Calculated properties

We ran PET-OMat-S (machine-learned potential) on ordered In₀.₃₇₅Ga₀.₃₇₅Al₀.₂₅Sb (P3m1) and found that its elastic stiffness coefficient c44 is 18.77 GPa.